Computed values

first intermediate in the aqueous cleavage of the Si-Sb bond of SiF3-SbH2 (a cluster model of antimony-doped silicon) by HF2⁻, 3 further explicit waters, etchant at 1 mol/L, associative path; at this point: adduct by B3LYP-D4/C-PCM → Si-Sb distance (bond to the leaving group) 2.597 Å